Relaxed structures from a DFT study of Ca on Al's site next to Ti on Al's site in AlN (P63mc)

They can include metastable forms and reference structures, such as a clean host or a free molecule. Learned potentials proposed many of the starting structures, and made any amorphous part.

A periodic cell (Al148CaN150Ti, charge +1, net moment 1 μB), relaxed in DD-r2SCAN (23.6% exact exchange):
300
Lattice="15.468 0 0 -7.734 13.3956 0 0 0 14.8518" pbc="T T T"
Al 0.014 1.797 0.016
Al 3.096 1.789 0.001
Al 6.179 1.789 -0.001
Al 9.249 1.819 0.011
Al 12.39 1.817 0.021
Al -1.546 4.474 0.004
Al 1.548 4.464 0.005
Al 7.726 4.471 0.006
Al 10.824 4.475 0.004
Al -3.098 7.145 0.002
Al -0.008 7.136 0.002
Al 3.089 7.13 0.002
Al 6.186 7.133 0.005
Al 9.279 7.144 0.003
Al -4.644 9.82 0.002
Al -1.557 9.817 0.002
Al 1.533 9.781 0.008
Al 4.639 9.773 0.045
Al 7.728 9.812 0.013
Al -6.176 12.507 0.016
Al -3.103 12.503 0.005
Al -0.044 12.508 0.008
Ti 3.077 12.507 -0.001
Al 6.229 12.524 0.079
N -0.001 1.788 1.9
N 3.092 1.786 1.89
N 6.185 1.785 1.889
N 9.276 1.791 1.895
N 12.375 1.786 1.904
N -1.548 4.465 1.892
N 1.545 4.463 1.893
N 4.638 4.463 1.889
N 7.73 4.465 1.894
N 10.826 4.465 1.893
N -3.096 7.144 1.891
N -0.004 7.142 1.892
N 3.089 7.14 1.894
N 6.186 7.141 1.895
N 9.279 7.145 1.892
N -4.643 9.823 1.891
N -1.55 9.822 1.892
N 1.544 9.821 1.897
N 4.638 9.801 1.927
N 7.729 9.827 1.902
N -6.187 12.502 1.899
N -3.098 12.503 1.893
N -0.009 12.502 1.893
N 3.073 12.514 1.923
N 6.209 12.517 1.943
Al 1.551 0.896 2.483
Al 4.638 0.894 2.477
Al 7.725 0.896 2.483
Al 10.819 0.926 2.506
Al 13.928 0.905 2.512
Al 0 3.579 2.481
Al 3.093 3.572 2.477
Al 6.183 3.572 2.477
Al 9.276 3.582 2.482
Al 12.374 3.583 2.484
Al 1.543 6.248 2.477
Al 4.638 6.247 2.477
Al -1.55 6.253 2.479
Al 7.733 6.25 2.478
Al 10.826 6.254 2.478
Al -3.097 8.928 2.478
Al -0.009 8.924 2.48
Al 3.087 8.917 2.496
Al 6.19 8.918 2.497
Al 9.282 8.928 2.479
Al -4.638 11.606 2.481
Al -1.558 11.606 2.48
Al 1.512 11.594 2.502
Al 4.657 11.595 2.478
Al 7.748 11.606 2.509
N 1.549 0.895 4.368
N 4.64 0.893 4.366
N 7.732 0.893 4.368
N 10.825 0.893 4.381
N 13.92 0.897 4.394
N -0.002 3.575 4.367
N 3.093 3.572 4.365
N 6.186 3.571 4.366
N 9.28 3.572 4.368
N 12.372 3.575 4.368
N 4.639 6.249 4.364
N -1.549 6.252 4.367
N 1.544 6.251 4.365
N 7.734 6.25 4.366
N 10.827 6.251 4.366
N -3.095 8.93 4.366
N -0.004 8.93 4.366
N 3.09 8.929 4.381
N 6.187 8.928 4.381
N 9.283 8.928 4.365
N -4.639 11.608 4.367
N -1.547 11.609 4.367
N 1.544 11.61 4.378
N 4.639 11.611 4.371
N 7.736 11.609 4.392
Al 0.009 1.794 4.954
Al 3.097 1.789 4.952
Al 6.185 1.788 4.954
Al 9.272 1.79 4.959
Al 12.37 1.796 4.959
Al -1.548 4.469 4.953
Al 1.548 4.467 4.95
Al 4.64 4.464 4.952
Al 7.731 4.465 4.951
Al 10.825 4.469 4.954
Al -3.095 7.145 4.952
Al -0.002 7.143 4.952
Al 3.092 7.137 4.952
Al 6.185 7.137 4.953
Al 9.28 7.143 4.952
Al -4.64 9.821 4.952
Al -1.55 9.822 4.953
Al 1.54 9.818 4.958
Al 4.638 9.823 4.962
Al 7.739 9.815 4.954
Al -6.178 12.507 4.953
Al -3.093 12.504 4.952
Al -0.007 12.505 4.958
Al 3.094 12.5 4.966
Al 6.183 12.5 4.968
N 0.01 1.795 6.838
N 3.097 1.788 6.841
N 6.187 1.787 6.843
N 9.276 1.788 6.844
N 12.368 1.796 6.84
N -1.548 4.467 6.842
N 1.549 4.467 6.838
N 4.641 4.465 6.841
N 7.732 4.464 6.839
N 10.826 4.467 6.842
N -3.095 7.144 6.842
N -0.002 7.144 6.84
N 3.093 7.138 6.836
N 6.186 7.137 6.837
N 9.281 7.143 6.841
N -4.64 9.822 6.841
N -1.549 9.823 6.841
N 1.539 9.822 6.839
N 7.741 9.815 6.835
N -6.175 12.508 6.837
N -3.091 12.504 6.839
N -0.003 12.505 6.843
N 4.639 9.829 6.86
N 3.097 12.5 6.863
N 6.183 12.501 6.876
Al 1.554 0.898 7.421
Al 4.642 0.894 7.425
Al 7.731 0.894 7.43
Al 10.823 0.902 7.424
Al 13.924 0.919 7.395
Al 0.003 3.582 7.421
Al 3.095 3.575 7.425
Al 6.186 3.573 7.426
Al 9.278 3.576 7.425
Al 12.372 3.582 7.427
Al 4.639 6.249 7.427
Al 7.734 6.249 7.423
Al -1.548 6.254 7.426
Al 1.545 6.252 7.424
Al 10.827 6.253 7.426
Al -3.094 8.929 7.426
Al -0.005 8.928 7.428
Al 3.082 8.921 7.415
Al 6.195 8.92 7.414
Al 9.286 8.925 7.426
Al -4.631 11.607 7.421
Al -1.549 11.608 7.425
Al 1.536 11.604 7.425
Al 7.758 11.598 7.395
Al 4.633 11.604 7.462
N 1.55 0.895 9.315
N 4.641 0.893 9.316
N 7.732 0.893 9.321
N 10.825 0.914 9.308
N 13.93 0.933 9.28
N 0.002 3.585 9.311
N 3.093 3.573 9.316
N 6.187 3.572 9.317
N 9.279 3.579 9.312
N 12.373 3.58 9.32
N 1.541 6.249 9.311
N 7.739 6.246 9.311
N -1.55 6.253 9.316
N 4.639 6.251 9.318
N 10.827 6.253 9.316
N -3.095 8.929 9.317
N -0.007 8.927 9.318
N 3.072 8.914 9.291
N 6.208 8.914 9.291
N 9.285 8.927 9.319
N -4.629 11.605 9.31
N -1.552 11.605 9.313
N 1.529 11.6 9.307
N 7.772 11.597 9.28
N 4.651 11.614 9.414
Al 6.252 12.54 9.743
Al 0.015 1.808 9.882
Al 3.1 1.791 9.899
Al 6.185 1.789 9.902
Al 9.27 1.8 9.898
Al 12.374 1.796 9.884
Al -1.546 4.472 9.897
Al 1.55 4.47 9.897
Al 4.641 4.465 9.901
Al 7.732 4.466 9.899
Al 10.823 4.47 9.898
Al -3.095 7.144 9.898
Al -0.002 7.142 9.899
Al 3.086 7.134 9.903
Al 6.193 7.131 9.9
Al 9.28 7.14 9.898
Al 4.638 9.744 9.886
Al -4.638 9.821 9.898
Al -1.55 9.821 9.9
Al 1.543 9.815 9.894
Al 7.736 9.815 9.885
Al -6.162 12.504 9.881
Al -3.09 12.503 9.897
Al -0.014 12.501 9.9
Al 3.036 12.533 9.904
N 6.571 12.727 11.646
N 4.639 9.55 11.714
N 0.035 1.826 11.781
N 3.101 1.79 11.791
N 6.181 1.789 11.793
N 9.247 1.835 11.791
N 12.375 1.785 11.791
N -1.549 4.465 11.793
N 1.548 4.462 11.789
N 4.64 4.456 11.791
N 7.731 4.463 11.79
N 10.824 4.47 11.793
N -3.098 7.143 11.791
N -0.008 7.138 11.792
N 3.065 7.093 11.792
N 6.212 7.088 11.789
N 9.281 7.141 11.792
N -4.645 9.822 11.793
N -1.555 9.819 11.794
N 1.542 9.815 11.793
N 7.722 9.825 11.791
N -6.136 12.514 11.779
N -3.095 12.505 11.789
N -0.055 12.503 11.793
N 2.883 12.625 11.754
Ca 4.76 11.637 12.231
Al 10.775 0.943 12.342
Al 1.487 11.611 12.338
Al 1.567 0.905 12.375
Al 4.642 0.894 12.374
Al 7.723 0.896 12.367
Al 13.961 1.032 12.405
Al 0.011 3.604 12.379
Al 3.096 3.574 12.374
Al 6.186 3.573 12.374
Al 9.268 3.596 12.379
Al 12.366 3.59 12.373
Al 1.532 6.237 12.38
Al 4.637 6.24 12.369
Al 7.744 6.232 12.38
Al -1.554 6.255 12.375
Al 10.827 6.255 12.376
Al -3.098 8.924 12.376
Al -0.009 8.923 12.372
Al 3.082 8.874 12.367
Al 6.188 8.855 12.37
Al 9.282 8.917 12.375
Al -4.61 11.603 12.378
Al -1.569 11.602 12.377
Al 7.875 11.573 12.405
N 1.544 0.891 14.268
N 4.638 0.89 14.267
N 7.733 0.891 14.268
N 10.827 0.941 14.267
N 13.921 0.895 14.274
N -0.003 3.573 14.27
N 3.09 3.571 14.267
N 6.187 3.572 14.268
N 9.276 3.586 14.272
N 12.375 3.58 14.267
N 1.537 6.246 14.273
N 4.638 6.249 14.267
N -1.554 6.251 14.266
N 7.736 6.25 14.272
N 10.825 6.254 14.267
N -3.101 8.928 14.267
N -0.013 8.921 14.267
N 3.088 8.922 14.274
N 6.187 8.923 14.271
N 9.273 8.933 14.267
N -4.646 11.607 14.268
N -1.565 11.603 14.271
N 1.505 11.582 14.266
N 7.732 11.611 14.271
N 4.654 11.612 14.494
Al 4.638 4.464 14.85

A periodic cell (Al148CaN150Ti), relaxed in DD-r2SCAN (23.6% exact exchange):
300
Lattice="15.468 0 0 -7.734 13.3956 0 0 0 14.8518" pbc="T T T"
Al -0.001 1.787 -0.001
Al 3.09 1.786 0
Al 6.185 1.782 -0.001
Al 12.374 1.783 0
Al -1.546 4.464 -0.001
Al 1.544 4.464 0
Al 4.636 4.464 -0.001
Al 7.727 4.454 0.029
Al 10.834 4.454 0.019
Al -3.08 7.146 0.018
Al 0.002 7.146 -0.001
Al 3.088 7.146 -0.001
Al 6.173 7.145 0.029
Al -4.633 9.836 0.018
Al 1.544 9.825 0.001
Al 7.727 9.836 0.019
Al -6.188 12.505 -0.001
Al -3.093 12.505 -0.001
Al -0.001 12.501 0.001
Al 3.091 12.502 0
Al 6.184 12.506 0
N -0.001 1.786 1.89
N 3.091 1.786 1.89
N 6.185 1.782 1.89
N 9.279 1.78 1.888
N 12.373 1.783 1.89
N -1.546 4.464 1.888
N 1.544 4.464 1.89
N 4.635 4.463 1.889
N 7.73 4.458 1.922
N 10.829 4.456 1.906
N -3.086 7.148 1.905
N 0.001 7.146 1.889
N 3.088 7.146 1.89
N 6.178 7.146 1.922
N 9.277 7.143 1.886
N -4.634 9.83 1.905
N -1.543 9.827 1.887
N 1.545 9.825 1.89
N 4.633 9.827 1.888
N 7.725 9.831 1.906
N -6.189 12.506 1.888
N -3.092 12.504 1.889
N -0.001 12.502 1.891
N 3.09 12.502 1.89
N 6.183 12.504 1.89
Al 1.544 0.894 2.475
Al 4.637 0.891 2.472
Al 7.732 0.89 2.473
Al 10.827 0.89 2.472
Al 13.92 0.893 2.473
Al -0.002 3.571 2.475
Al 3.087 3.57 2.474
Al 6.174 3.563 2.472
Al 9.285 3.56 2.472
Al 12.38 3.567 2.475
Al -1.542 6.249 2.474
Al 4.626 6.246 2.472
Al 1.542 6.25 2.472
Al 7.74 6.256 2.475
Al 10.826 6.253 2.462
Al -3.087 8.935 2.474
Al -0.001 8.931 2.473
Al 3.089 8.932 2.473
Al 6.178 8.942 2.472
Al 9.281 8.93 2.462
Al -4.641 11.617 2.474
Al -1.547 11.61 2.473
Al 1.545 11.609 2.474
Al 4.637 11.612 2.472
Al 7.732 11.619 2.475
N 1.544 0.894 4.366
N 4.635 0.892 4.361
N 7.732 0.891 4.364
N 10.827 0.89 4.363
N 13.92 0.894 4.363
N -0.001 3.57 4.366
N 3.088 3.57 4.366
N 6.171 3.562 4.36
N 9.284 3.558 4.357
N 12.381 3.567 4.361
N -1.54 6.246 4.359
N 1.542 6.249 4.361
N 4.623 6.244 4.36
N 7.734 6.253 4.41
N 10.829 6.251 4.366
N -3.087 8.935 4.356
N -0.001 8.931 4.364
N 3.09 8.931 4.364
N 6.175 8.942 4.357
N 9.28 8.933 4.366
N -4.643 11.62 4.359
N -1.548 11.61 4.364
N 1.545 11.609 4.365
N 4.637 11.612 4.363
N 7.732 11.619 4.361
Al 3.089 1.783 4.949
Al 6.181 1.774 4.946
Al 9.282 1.774 4.949
Al 12.375 1.783 4.948
Al 7.731 4.431 4.895
Al 1.541 4.465 4.949
Al 4.63 4.46 4.948
Al 10.832 4.455 4.931
Al -3.08 7.15 4.931
Al -0.002 7.145 4.948
Al 3.079 7.146 4.946
Al 6.155 7.16 4.896
Al 9.303 7.158 4.948
Al -4.63 9.834 4.931
Al 1.542 9.824 4.95
Al 4.63 9.832 4.949
Al 7.727 9.834 4.931
Al -3.095 12.502 4.948
Al -0.003 12.5 4.95
Al 3.091 12.502 4.949
Al 6.184 12.506 4.948
Al -0.003 1.786 4.95
Al -1.546 4.464 4.951
Al -1.546 9.825 4.952
Al -6.188 12.505 4.951
N -0.003 1.786 6.841
N 3.091 1.784 6.841
N 6.18 1.767 6.835
N 9.281 1.769 6.84
N 12.373 1.778 6.836
N 7.724 4.384 6.796
N 10.828 4.438 6.809
N -1.548 4.465 6.842
N 1.543 4.466 6.841
N 4.635 4.463 6.842
N 0.003 7.149 6.835
N 3.072 7.149 6.835
N -3.062 7.157 6.807
N 6.111 7.178 6.796
N -4.614 9.846 6.807
N -1.542 9.827 6.841
N 1.543 9.826 6.84
N 4.625 9.834 6.84
N 7.71 9.839 6.809
N -6.189 12.503 6.842
N -3.089 12.505 6.835
N -0.001 12.5 6.84
N 3.089 12.501 6.839
N 6.179 12.507 6.836
N 9.317 7.166 6.891
Ti 7.675 6.218 7.329
Al 1.543 0.893 7.428
Al 4.633 0.883 7.428
Al 7.731 0.884 7.427
Al 10.831 0.885 7.427
Al 13.919 0.893 7.427
Al 6.152 3.53 7.433
Al 9.307 3.542 7.423
Al -0.003 3.57 7.428
Al 3.081 3.566 7.428
Al 12.381 3.561 7.428
Al 4.586 6.244 7.433
Al 10.913 6.215 7.415
Al -1.536 6.254 7.429
Al 1.534 6.251 7.428
Al -3.092 8.932 7.42
Al -0.002 8.931 7.427
Al 3.083 8.934 7.427
Al 6.173 8.97 7.423
Al 9.291 9.024 7.415
Al -4.634 11.619 7.429
Al -1.548 11.609 7.427
Al 1.544 11.609 7.425
Al 4.635 11.618 7.427
Al 7.726 11.622 7.428
N 7.456 6.092 9.146
N 11.078 6.108 9.226
N 9.28 9.22 9.226
N 1.544 0.901 9.317
N 4.637 0.894 9.317
N 7.733 0.89 9.319
N 10.825 0.888 9.319
N 13.92 0.893 9.316
N 6.149 3.521 9.315
N 12.405 3.52 9.315
N 0.004 3.568 9.317
N 3.083 3.567 9.316
N 9.28 3.575 9.313
N -1.487 6.249 9.317
N 1.545 6.25 9.317
N 4.576 6.245 9.315
N -3.096 8.93 9.317
N 0.003 8.934 9.319
N 3.09 8.933 9.319
N 6.188 8.929 9.313
N -1.543 11.612 9.319
N 1.546 11.61 9.316
N 4.634 11.611 9.319
N -4.613 11.665 9.317
N 7.703 11.664 9.315
Al -0.003 1.785 9.901
Al 3.09 1.783 9.902
Al 6.177 1.759 9.912
Al 9.281 1.781 9.905
Al 12.381 1.766 9.909
Al 7.687 4.397 9.893
Al 10.881 4.432 9.898
Al -1.542 4.462 9.896
Al 1.541 4.465 9.902
Al 4.623 4.456 9.903
Al -3.039 7.123 9.897
Al 0.017 7.149 9.909
Al 6.103 7.139 9.893
Ca 9.276 7.142 9.881
Al 3.064 7.15 9.912
Al -1.549 9.823 9.901
Al 1.544 9.828 9.903
Al 4.636 9.828 9.905
Al -4.632 9.883 9.897
Al 7.731 9.888 9.898
Al -6.188 12.51 9.896
Al -3.082 12.516 9.909
Al 0.002 12.499 9.903
Al 3.088 12.5 9.905
Al 6.172 12.52 9.909
N -0.002 1.786 11.793
N 3.093 1.786 11.794
N 6.187 1.784 11.8
N 9.278 1.79 11.795
N 12.373 1.781 11.799
N -1.547 4.465 11.793
N 1.546 4.466 11.794
N 4.639 4.465 11.794
N 7.728 4.473 11.782
N 10.831 4.464 11.799
N -3.09 7.142 11.799
N 0.005 7.147 11.8
N 3.09 7.147 11.8
N 6.19 7.137 11.782
N -4.642 9.829 11.799
N -1.548 9.824 11.794
N 1.547 9.825 11.794
N 4.642 9.821 11.795
N 7.733 9.828 11.799
N -6.189 12.504 11.793
N -3.089 12.507 11.8
N 0.001 12.503 11.794
N 3.091 12.502 11.795
N 6.181 12.506 11.799
N 9.278 7.144 12.101
Al 1.545 0.893 12.375
Al 4.638 0.894 12.383
Al 7.734 0.892 12.38
Al 10.826 0.893 12.379
Al 13.92 0.894 12.382
Al -0.002 3.572 12.375
Al 3.09 3.571 12.377
Al 6.184 3.571 12.382
Al 9.282 3.581 12.379
Al 12.376 3.569 12.38
Al 10.842 6.245 12.441
Al -1.544 6.252 12.379
Al 1.545 6.25 12.383
Al 4.637 6.251 12.382
Al -3.099 8.928 12.377
Al -0.002 8.932 12.378
Al 3.092 8.933 12.38
Al 6.194 8.929 12.379
Al 9.282 8.948 12.441
Al -4.64 11.613 12.379
Al -1.547 11.609 12.378
Al 1.545 11.61 12.379
Al 4.639 11.61 12.379
Al 7.731 11.614 12.38
Al 7.722 6.246 12.451
N 1.545 0.895 14.267
N 4.638 0.895 14.271
N 7.733 0.892 14.269
N 10.825 0.892 14.269
N 13.921 0.894 14.271
N 0 3.571 14.267
N 3.091 3.572 14.267
N 6.185 3.568 14.273
N 9.276 3.575 14.276
N 12.377 3.566 14.272
N 1.547 6.25 14.271
N 7.696 6.23 14.332
N 10.861 6.232 14.327
N -1.54 6.251 14.271
N 4.635 6.253 14.273
N -3.095 8.931 14.275
N 0.001 8.932 14.268
N 3.091 8.932 14.269
N 6.187 8.926 14.276
N 9.28 8.97 14.327
N -4.638 11.617 14.271
N -1.546 11.611 14.268
N 1.545 11.61 14.269
N 4.638 11.61 14.269
N 7.729 11.616 14.272
Al 9.279 1.784 14.85
Al 9.281 7.145 14.805
Al -1.547 9.825 14.85
Al 4.637 9.825 14.85

A periodic cell (Al148CaN150Ti, charge -1, net moment 1 μB), relaxed in DD-r2SCAN (23.6% exact exchange):
300
Lattice="15.468 0 0 -7.734 13.3956 0 0 0 14.8518" pbc="T T T"
Al 3.093 1.792 0.001
Al -1.532 4.488 0.004
Al 1.55 4.465 0.002
Al 4.635 4.465 0.002
Al 7.717 4.488 0.004
Al -3.093 7.146 -0.001
Al -0.008 7.124 0.006
Al 3.093 7.147 0
Al 6.194 7.124 0.006
Al 9.279 7.146 -0.001
Al -4.641 9.826 -0.001
Al -6.165 12.509 0.006
Al -3.118 12.509 0.006
N 0.026 1.791 1.89
N 3.093 1.791 1.893
N 6.159 1.791 1.89
N 9.165 1.871 1.851
N 12.488 1.871 1.851
N -1.526 4.495 1.896
N 1.551 4.468 1.893
N 4.634 4.468 1.893
N 7.711 4.495 1.896
N 10.827 4.471 1.891
N -3.093 7.148 1.893
N 0.001 7.14 1.898
N 3.093 7.144 1.894
N 6.185 7.14 1.898
N 9.279 7.148 1.893
N -4.641 9.827 1.893
N -1.55 9.824 1.893
N 1.531 9.801 1.894
N 4.655 9.801 1.894
N 7.736 9.824 1.893
N -6.18 12.507 1.899
N -3.103 12.507 1.899
N -0.009 12.504 1.897
N 6.195 12.504 1.897
N 3.093 12.403 2.17
Ti 10.827 0.889 2.427
Al 1.555 0.895 2.479
Al 4.63 0.895 2.479
Al 7.707 0.903 2.472
Al 13.946 0.903 2.472
Al 0.004 3.576 2.474
Al 3.093 3.574 2.477
Al 6.181 3.576 2.474
Al 9.255 3.606 2.479
Al 12.398 3.606 2.478
Al -1.544 6.263 2.483
Al 1.548 6.252 2.477
Al 4.638 6.252 2.477
Al 7.73 6.263 2.483
Al 10.827 6.256 2.473
Al -3.096 8.933 2.474
Al -0.008 8.921 2.479
Al 3.093 8.935 2.473
Al 6.194 8.921 2.479
Al 9.281 8.933 2.474
Al -4.641 11.609 2.482
Al -1.555 11.612 2.477
Al 1.507 11.569 2.535
Al 4.678 11.569 2.535
Al 7.74 11.612 2.477
N 1.55 0.894 4.37
N 4.636 0.894 4.37
N 7.727 0.892 4.371
N 13.926 0.892 4.371
N 0.001 3.573 4.367
N 3.093 3.572 4.368
N 6.184 3.573 4.367
N 9.276 3.578 4.372
N 12.377 3.578 4.372
N 1.546 6.25 4.368
N 4.64 6.25 4.368
N -1.55 6.253 4.373
N 7.735 6.253 4.373
N 10.827 6.253 4.366
N -3.097 8.93 4.366
N -0.008 8.921 4.373
N 3.093 8.93 4.374
N 6.193 8.921 4.373
N 9.282 8.93 4.366
N -4.641 11.608 4.371
N -1.556 11.609 4.371
N 1.508 11.582 4.421
N 4.677 11.582 4.421
N 7.742 11.609 4.371
N 10.827 0.903 4.48
Al 3.093 7.143 4.949
Al 3.093 12.486 4.924
Al 0.002 1.787 4.951
Al 3.093 1.788 4.954
Al 6.184 1.787 4.951
Al 9.274 1.787 4.967
Al 12.38 1.787 4.967
Al -1.546 4.467 4.953
Al 1.547 4.465 4.951
Al 4.639 4.465 4.951
Al 7.731 4.467 4.953
Al 10.827 4.465 4.951
Al -3.096 7.145 4.952
Al -0.002 7.14 4.954
Al 6.188 7.14 4.954
Al 9.282 7.145 4.952
Al -4.641 9.823 4.952
Al -1.55 9.823 4.951
Al 1.538 9.808 4.973
Al 4.647 9.808 4.973
Al 7.736 9.823 4.951
Al -6.185 12.503 4.952
Al -3.098 12.503 4.952
Al -0.012 12.503 4.97
Al 6.198 12.503 4.97
N 0.005 1.789 6.84
N 3.093 1.788 6.843
N 6.181 1.789 6.84
N -1.545 4.467 6.843
N 1.547 4.465 6.841
N 4.638 4.465 6.841
N 7.73 4.467 6.843
N 10.827 4.468 6.842
N -3.095 7.145 6.842
N -0.001 7.141 6.843
N 3.093 7.138 6.839
N 6.187 7.141 6.843
N 9.281 7.145 6.842
N -4.641 9.823 6.842
N -1.551 9.822 6.84
N 7.736 9.822 6.84
N -6.185 12.504 6.841
N -3.097 12.504 6.841
N 3.093 12.489 6.841
N 9.269 1.793 6.86
N 12.384 1.793 6.86
N 1.543 9.812 6.859
N 4.642 9.812 6.859
N -0.008 12.505 6.858
N 6.193 12.505 6.858
Al 1.547 0.894 7.426
Al 4.638 0.894 7.426
Al 7.727 0.897 7.43
Al 10.827 0.883 7.41
Al 13.926 0.897 7.43
Al 0.001 3.573 7.425
Al 3.093 3.573 7.427
Al 6.185 3.573 7.425
Al 9.279 3.576 7.428
Al 12.375 3.576 7.428
Al 1.546 6.25 7.426
Al 4.639 6.25 7.426
Al -1.549 6.251 7.425
Al 7.734 6.251 7.425
Al 10.827 6.252 7.427
Al -3.095 8.93 7.428
Al -0.007 8.926 7.428
Al 3.093 8.921 7.428
Al 6.192 8.926 7.428
Al 9.281 8.93 7.428
Al -4.641 11.609 7.426
Al -1.553 11.607 7.427
Al 1.551 11.609 7.428
Al 4.635 11.609 7.428
Al 7.738 11.607 7.427
N 1.548 0.894 9.315
N 4.638 0.894 9.315
N 7.725 0.898 9.311
N 10.827 0.887 9.319
N 13.928 0.898 9.311
N 0.002 3.574 9.314
N 3.093 3.573 9.317
N 6.184 3.574 9.314
N 9.28 3.58 9.314
N 12.374 3.58 9.314
N 1.546 6.25 9.315
N 4.639 6.25 9.315
N -1.549 6.253 9.313
N 7.735 6.253 9.313
N 10.827 6.255 9.315
N -3.096 8.93 9.317
N -0.01 8.926 9.312
N 3.093 8.92 9.308
N 6.195 8.926 9.312
N 9.282 8.93 9.317
N -4.641 11.608 9.314
N -1.556 11.605 9.31
N 1.549 11.61 9.327
N 4.636 11.61 9.327
N 7.742 11.605 9.31
Al 0.002 1.788 9.902
Al 3.093 1.786 9.901
Al 6.183 1.788 9.902
Al 9.277 1.788 9.89
Al 12.377 1.788 9.89
Al -1.546 4.467 9.898
Al 1.546 4.466 9.903
Al 4.639 4.466 9.903
Al 7.731 4.467 9.898
Al 10.827 4.468 9.9
Al -3.094 7.145 9.902
Al -0.002 7.143 9.9
Al 3.093 7.142 9.905
Al 6.187 7.143 9.9
Al 9.28 7.145 9.902
Al -4.641 9.824 9.903
Al -1.549 9.824 9.904
Al 1.545 9.813 9.886
Al 4.64 9.813 9.886
Al 7.734 9.824 9.904
Al -6.186 12.503 9.9
Al -3.096 12.503 9.9
Al -0.01 12.506 9.885
Al 3.093 12.505 9.941
Al 6.196 12.506 9.885
N 0.007 1.792 11.789
N 3.093 1.789 11.79
N 6.178 1.792 11.789
N 9.262 1.802 11.77
N 12.391 1.802 11.77
N -1.539 4.472 11.782
N 1.548 4.466 11.792
N 4.638 4.466 11.792
N 7.724 4.472 11.782
N 10.827 4.472 11.787
N -3.094 7.146 11.791
N -0.001 7.137 11.786
N 3.093 7.138 11.794
N 6.187 7.137 11.786
N 9.28 7.146 11.791
N -4.641 9.825 11.793
N -1.549 9.824 11.794
N 1.542 9.792 11.759
N 4.643 9.792 11.759
N 7.735 9.824 11.794
N -6.181 12.506 11.786
N -3.102 12.506 11.786
N -0.03 12.513 11.756
N 6.216 12.513 11.756
N 3.093 12.504 11.868
Al 1.548 0.894 12.376
Al 4.637 0.894 12.376
Al 7.729 0.891 12.363
Al 13.924 0.891 12.363
Al 10.827 0.955 12.387
Al 0 3.575 12.376
Al 3.093 3.573 12.376
Al 6.185 3.575 12.376
Al 9.273 3.586 12.37
Al 12.38 3.586 12.37
Al -1.546 6.252 12.376
Al 1.545 6.251 12.378
Al 4.64 6.251 12.378
Al 7.732 6.252 12.376
Al 10.827 6.254 12.379
Al -3.095 8.931 12.38
Al -0.004 8.922 12.379
Al 3.093 8.932 12.37
Al 6.189 8.922 12.379
Al 9.28 8.931 12.38
Al -4.641 11.612 12.378
Al -1.557 11.613 12.381
Al 1.485 11.575 12.355
Al 4.7 11.575 12.355
Al 7.742 11.613 12.381
N 10.827 1.189 14.225
N 1.267 11.448 14.165
N 4.918 11.448 14.165
N 1.554 0.897 14.267
N 4.631 0.897 14.267
N 7.72 0.889 14.254
N 13.933 0.889 14.254
N 0.005 3.576 14.269
N 3.093 3.574 14.267
N 6.18 3.576 14.269
N 9.248 3.644 14.25
N 12.405 3.644 14.25
N 1.547 6.247 14.27
N 4.638 6.247 14.27
N -1.548 6.256 14.264
N 7.734 6.256 14.264
N 10.827 6.263 14.268
N -3.103 8.928 14.268
N -0.04 8.872 14.265
N 3.093 8.934 14.269
N 6.226 8.872 14.265
N 9.288 8.928 14.268
N -4.641 11.61 14.267
N -1.617 11.607 14.268
N 7.803 11.607 14.268
Al 0.004 1.786 14.849
Al 6.181 1.786 14.849
Al 9.242 1.864 14.823
Al 12.412 1.864 14.823
Al 10.827 4.473 14.841
Al -1.554 9.821 14.845
Al 1.49 9.781 14.841
Al 4.695 9.781 14.841
Al 7.74 9.821 14.845
Al -0.061 12.48 14.84
Ca 3.093 12.463 14.771
Al 6.247 12.48 14.84
